Calculations on nickel at the scandium position (Ni(Sc)) in wolframite-type ScNbO4 (1 of 4 replaced) with PBEsol+U yield a net magnetic moment of the simulation cell (spin only) of 3 μ_B and a max. atomic spin moment m_s of 2.015 μ_B.
Calculations on a neutral yttrium vacancy defect (Va(Y)) in scheelite-type YVO4 (24-atom host supercell) with r²SCAN yield a net magnetic moment of the simulation cell (spin only) of 3 μ_B and a max. atomic spin moment m_s of 0.433 μ_B.
Calculations on germanium at the niobium position (Ge(Nb)) in Li3NbO4 in I-43m, cubic (1 of 4 replaced) with LDA+U yield a net magnetic moment of the simulation cell (spin only) of 1 μ_B and a max. atomic spin moment m_s of 0.215 μ_B.
With vdW-DF-cx, we obtain for aluminum at the copper position (Al(Cu)) in H2CuSe2O6 in P21/c, monoclinic (1 of 4 replaced) (remark: not the ground state) a net magnetic moment of the simulation cell (spin only) of 2 μ_B and a max. atomic spin moment m_s of 0.454 μ_B.
With HSEsol, we obtain for a neutral nickel vacancy defect (Vac(Ni)) in NiCo2O4 in I41/amd, tetragonal (28-atom host supercell) a net magnetic moment of the simulation cell (spin only) of 8 μ_B and a max. atomic spin moment m_s of 1.971 μ_B.
With PBEsol, we obtain for a neutral hydrogen interstitial defect (H(i)) in Y2LuAlO6 in R-3, rhombohedral (30-atom host supercell) a net magnetic moment of the simulation cell (spin only) of 0.938 μ_B and a max. atomic spin moment m_s of 0.113 μ_B.
Calculations on Zn on the B site in magnesium boron nitride in P4/mmm, #123 (1 in 8) with r²SCAN (remark: doubtful) yield a net magnetic moment of the simulation cell (spin only) of 1 μ_B.
With HSE03, we obtain for bromine at the selenium position (Br(Se)) (site 4 of 4) in InGaSe2 in P3m1, trigonal (1 of 16 replaced) (remark: doubtful) a net magnetic moment of the simulation cell (spin only) of 0.000 μ_B and a max. atomic spin moment m_s of 0.000 μ_B.
With rVV10, we obtain for carbon at the indium position (C(In)) (site 2 of 2) in In2Te5 in P1, triclinic (1 of 8 replaced) (remark: doubtful) a net magnetic moment of the simulation cell (spin only) of 0.333 μ_B and a max. atomic spin moment m_s of 0.044 μ_B.
Calculations on a neutral magnesium vacancy defect (Vac(Mg)) (site 1 of 2) in Mg2Zn4S5Se in Cm, monoclinic (36-atom host supercell) with r²SCAN (remark: doubtful: the moment doesn't fit the electron count, so bands are partly filled on this k-mesh) yield a net magnetic moment of the simulation cell (spin only) of 1.161 μ_B and a max. atomic spin moment m_s of 0.201 μ_B.
Calculations on Al substituting for Fe in Fe2O3 in R-3c (1 in 16) with HSE06 yield a net magnetic moment of the simulation cell (spin only) of 43 μ_B and a max. atomic spin moment m_s of 4.140 μ_B.
Calculations on a neutral lanthanum vacancy defect (Vac(La)) in La2ZrO5 in Cmcm, orthorhombic (32-atom host supercell) with r²SCAN yield a net magnetic moment of the simulation cell (spin only) of 1 μ_B and a max. atomic spin moment m_s of 0.660 μ_B.
Calculations on gold at the aluminum position (Au(Al)) in gahnite (ZnAl2O4) (1 of 16 replaced) with mTASK yield a net magnetic moment of the simulation cell (spin only) of 2 μ_B and a max. atomic spin moment m_s of 0.882 μ_B.
With r2SCAN+D3(BJ), we obtain for copper at the zinc position (Cu(Zn)) (site 4 of 6) in Zn6S3Se2Te in P3m1, trigonal (1 of 18 replaced) (remark: doubtful) a net magnetic moment of the simulation cell (spin only) of 0.363 μ_B and a max. atomic spin moment m_s of 0.141 μ_B.
Calculations on iridium at the mercury position (Ir(Hg)) in cinnabar (HgS) (1 of 12 replaced) with r²SCAN yield a net magnetic moment of the simulation cell (spin only) of 1 μ_B and a max. atomic spin moment m_s of 0.464 μ_B.
Calculations on copper at the nickel position (Cu(Ni)) in CaNiN in P42/mmc, tetragonal (1 of 8 replaced) with MS-PBEl (remark: doubtful) yield a net magnetic moment of the simulation cell (spin only) of 2.626 μ_B.